compound; space group; case; functional; remark; surface energy σ [J/m^2]
WCr(1 1 0) surface; No. 221; 8.5 Å film; HSE12; doubtful: it includes the strain energy of another functional's geometry; 4.1